Simulation summary

| Crystal | Symmetry | Case | lab value | Functional | Ionisation energy [eV] |
|---|---|---|---|---|---|
| LiTa₂S₆ (lithium tantalum sulfide) | P3̄1m | (213̄0) facet | - | r2SCAN+D4 | 5.98 |
| NaSr₄O₄F(310) slab | I4/m | - | - | PBEsol | 3.59 |
| wurtzite copper(I) iodide(112̄0) slab | P6₃mc | - | CuI (F-43m): ionisation energy 6 eV (photoemission threshold) | r2SCAN | 4.86 |
| Al₂Si₂O₇(111̄) slab | C2/c | - | - | r2SCAN | 8.33 |
| InGa₃Se₅ (indium gallium selenide) | I2₁2₁2₁ | (010) facet | - | r2SCAN+rVV10 | 5.63 |
| Ca5Si2O8(O2) | P21/c | (10-3) surface | - | r2SCAN | 3.72 |
| MgPa₂O₆ (magnesium protactinium oxide) | P3̄1m | (0001) facet | - | r2SCAN | 7.82 |
| wollastonite (calcium metasilicate) | P1̄ | (001) facet | - | r2SCAN | 6.09 |
| β-lead fluoride(111) slab | - | - | - | r2SCAN+rVV10 | 6.68 |
| CaIn₂Te₂Se₂(0001) slab | R3̄m | - | - | r2SCAN+rVV10 | 5.43 |
| TlPa₃O₈ (thallium protactinium oxide) | R3̄m | (0001) facet | - | PBEsol | 5.73 |
| K₂Sr₄Ti₅O₁₄Cl₂(100) slab | Fmm2 | - | - | r2SCAN+rVV10 | 6.49 |
| Zn15PdTe15 | Pmn21 | (010) surface | - | r2SCAN | 5.15 |
| cobalt(III) oxide(100) slab | Pbcn | no spin | - | r2SCAN+U | 6.13 |
| LiAgZn₄Al₂O₈(010) slab | Pc | - | - | r2SCAN | 5.75 |
| La₂AlRuO₆ (lanthanum aluminum ruthenium oxide) | P2₁/c | (010) facet | - | r2SCAN | 4.47 |
| CaBi₂O₄ (calcium bismuth oxide) | C2/c | (101̄) facet | - | r2SCAN | 5.19 |
| Cs₂PbTe₂ (cesium lead telluride) | P1̄ | (011) facet | - | r2SCAN | 3.36 |
| Ca₄Al₆O₁₂(O₂) | R3m | (112̄0) facet | - | r2SCAN | 4.88 |
| Lu₂MgZrN₄ (lutetium magnesium zirconium nitride) | I4/mmm | (100) facet | - | r2SCAN | 3.50 |
| NaLiS (sodium lithium sulfide) | Pnma | (100) facet | - | r2SCAN | 3.53 |
| Ba4Ga8Ge15 | I-42m | (001) surface | - | r2SCAN | 3.59 |
| Zn₂GaO₂N(010) slab | Cmc2₁ | - | - | r2SCAN | 5.83 |
| CASN(010) slab | Cc | - | - | r2SCAN | 4.76 |
| Sn12Ge4Si | Fd-3m | (111) surface | - | r2SCAN | 4.68 |
| BaV₈O₂₁ (barium vanadium oxide) | P1̄ | (011) facet | - | r2SCAN | 7.37 |
| GdSBr(001) slab | Pmmn | - | - | r2SCAN+rVV10 | 7.13 |
| SnNb₈O₂₁ (tin niobium oxide) | P2/c | (100) facet | - | r2SCAN | 6.47 |
| Ca₂PbSnSi₂O₁₀(110) slab | P1̄ | - | - | r2SCAN | 6.94 |
| aluminum antimonide(100) slab | P4₂/mnm | - | AlSb (F-43m): ionisation energy 5.2 eV | r2SCAN | 5.23 |
| lanthanum yttrium sulfide(111) slab | Ibca | - | - | r2SCAN | 5.89 |
| AlCrTa2O8 | Imm2 | (010) surface | - | r2SCAN | 6.52 |